First-principles data

crystal	symmetry	system	theory	E_form [eV per atom]
MnCoB	P4/mbm	non-spin-polarized	r²SCAN	-0.05
Sb2Se2S	Pnma	-	r²SCAN+rVV10	-0.29